DFT results

Q: What does RPBE give for a 2D slab of ordered Mo0.5W0.5S2?
A: The electron effective mass is 0.39 m_e.

Task: estimate the PBEsol+D3(BJ) result for ordered MgCl1.5Br0.5 (P-6m2, hexagonal).
Answer: electron effective mass 0.35 m_e

Task: estimate the r2SCAN meta-GGA result for Li2Sr6SbAsO12 (R-3, rhombohedral) (-0.8% biaxial strain in the (11-20) plane).
Answer: electron effective mass 0.46 m_e

Task: estimate the DFT-LDA result for ordered Zr0.5Ti0.5Cl4 (P2, monoclinic).
Answer: electron effective mass 4.41 m_e

Task: estimate the rev-vdW-DF2 result for molybdomenite (PbSeO3) (-0.5% uniaxial strain along [100]).
Answer: electron effective mass 0.50 m_e

Q: What does DFT (PBE) give for open-framework Si (Si24) (Cmcm, orthorhombic) (at 2 GPa)?
A: The electron effective mass is 0.28 m_e.
Measurements on Si (phase not stated) at ambient pressure find an electron mass of 0.19 m_e (lowest value of the anisotropic mass).

Q: What does DFT (PBE) give for Li2NbTaO6 (R-3, rhombohedral) (R-3 order with 100% unlike pairs) (remark: doubtful)?
A: The electron effective mass is 3.19 m_e.

Q: What does r2SCAN meta-GGA give for SrPbTi2O6 (I4mm, tetragonal) (on the lattice of BaSrTi2O6) (remark: doubtful)?
A: The electron effective mass is 0.72 m_e.